[GGA-PBEsol] InGaMgO4 (space group R3m), +3% biaxial strain in the (0001) plane, other dimensions held (remark: without LO-TO splitting): maximum zone-center phonon frequency (no LO-TO splitting) = 608 cm⁻¹
[GGA-PBEsol] Cu3Se2Te (space group P3m1), +3% (0001) biaxial strain, out-of-plane dimension fixed: theoretical E_gap = 0.00 eV